With r2SCAN+rVV10, we obtain for the reaction O-H* + MoO2Cl2 → O-MoO2Cl* + HCl at a full inhibitor layer of hexamethyldisilazane (bound by SiMe3(NHSiMe3) + H* → SiC3H9* + SiC3H11N; 2.7 per nm²), less one molecule per cell, on amorphous Al2O3 with 7.2 OH per nm² (1.11 nm² cell) (remark: one patch of a glass that a learned potential made; the slab has a lower form) a q_Bader of the reacting O atom at the transition state of -1.33 e, a q_Bader of the reacting H atom at the transition state of 0.49 e, a q_Bader of the reacting Mo atom at the transition state of 2.56 e and a q_Bader of the reacting Cl atom at the transition state of -0.53 e. Calculations on the reaction [C6H13S]* + HfCl4 → Cl* + [C6H13S]HfCl3* at a full inhibitor layer of hexanethiol (bound by HexSH → C6H13S* + ½ H2; 5.7 per nm²), less one molecule per cell, on clean Ru(0001) (1.57 nm² cell) with rev-vdW-DF2//r2SCAN+rVV10 (remark: not checked against measurements; the top may be a constrained point on the way into the layer) yield an energy of the transition state with respect to the separated reactants of 0.49 eV. With PBEsol on rescaled r2SCAN geometries, we obtain for an added oxygen atom in amorphous WSi2 (mean over cells, without zero-point energy) (remark: not checked against measurements; for H in metallic glasses such barriers are mostly above the measured ones; a learned potential made the glass) an Ea per atom for permeation from triplet O2(g) of -0.58 eV. Calculations on cubic Ni (Fm-3m, #225) (in shear on (111) along [11-2], other stresses relaxed) with RPBE (remark: not checked against measurements) yield a γ_eng at τ_peak of 14 %. With HSE06+rVV10 on r2SCAN+rVV10 geometries, we obtain for one Sn atom on free-standing single-layer h-BN with a tetravacancy (one N and its three neighbours) having 6 H-terminated rim atoms, one H each (remark: not checked against measurements; assumes that the spin changes freely) an activation energy for penetration of the sheet from the site where it lands of 1.81 eV. Calculations on a loss peak (mostly the scissor of NH2 bonded to Si) in the infrared difference spectrum (after less before, reacting groups only, field normal to the surface, 20 cm-1 line width) of the step Mo(CO)6 → Mo(CO)5* + CO on β-Si3N4(0001) with NH2 and NH coverages of 6.0 and 6.0 nm⁻² (1.5 nm² cell) with r2SCAN+rVV10 (remark: not checked against measurements; the product may have lower forms) yield an equivalent single-line IR intensity of the bleach (peak-height basis, per cell) of 100 km/mol. Calculations on the gas-phase dissociative ionization e⁻ + As2H4 → AsH2AsH⁺ + H + 2 e⁻ (parent molecule: diarsane) with B2GP-PLYP-D3(BJ)//ωB97X-D3(BJ) (remark: this method's mean absolute error is over its lab check's limit) yield an Eth (thermochemical, 0 K) of 11.04 eV. Calculations on HfCl4 adsorbed on a full inhibitor layer of trimethoxy(phenyl)silane (bound by SiPh(OMe)3 → SiC9H13O3* + ½ H2; 1.3 per nm²), less one molecule per cell, on bare W(110) (1.48 nm² cell) with rev-vdW-DF2//r2SCAN+rVV10 (remark: not checked against measurements) yield an adsorption energy for molecular (undissociated) adsorption, negative if favourable of -2.76 eV. Calculations on a vacancy of Si next to interstitial Li in α-quartz SiO2 (P3221) (charge -2, spin 1/2, about C1 symmetry, nucleus: Li with 4 O at 1.79 to 1.89 Å, part of the defect, 1.89 Å from the atom with the most spin) with HSE06 (remark: HSE06, which gave the structure, may spread the hole too far) yield a ⁷Li isotropic hyperfine coupling constant of -4.71 MHz, a lithium-7 axial hyperfine parameter (A∥ − a_iso)/2 of 2.33 MHz, a ⁷Li quadrupole coupling constant (QCC) of -0.24 MHz, an asymmetry parameter of the electric-field-gradient (EFG) tensor of 0.80, a site spin magnetisation (Voronoi-cell integration) of -0.005 electrons and a site-projected net spin of s character (PAW sphere) of -0.001 electrons. With LC-ωPBE-D3(BJ)/SMD//B3LYP-D4, we obtain for Si–O bond cleavage in Si(OH)3-OHf(OH)3 (hafnium silicate cluster model) by OH⁻ in aqueous solution (3 further explicit waters, etchant at 1 mol/L, an alternative to the lowest path found, associative path) (remark: this method missed its lab check; the metal has fewer neighbors than in many solids, so may react far more easily than its film; the metal may hold too few waters; forms with a further bridge, which can be much lower, were left out) an overall free-energy barrier ΔG‡ (25 °C, largest climb from the reactants or any earlier minimum) of 76.8 kJ/mol. With ωB97M-V//r2SCAN+rVV10, we obtain for acetylacetone (enol) adsorbed on fluorinated anatase TiO2(101), with 5.2 terminal F and 5.2 bridging F per nm² (coverage 0.86 per nm², intact) (remark: not checked against measurements; a bond of the surface opens) an E_ads (negative for stable adsorption) of -0.76 eV. Calculations on an ordered monolayer of the phosphonic acid C8H19O3P (R-PO(OH)2 → RPO3H* + ½ H2, R = octyl) on uncoated TiN(100) substrate (4.48 molecules per nm², 2 per cell) with optB88-vdW on rev-vdW-DF2 geometries (remark: this kind of calculation missed its lab check; such changes were mostly too negative; noisy by about 0.05 eV) yield an overlayer-induced change in work function ΔW of 0.41 eV.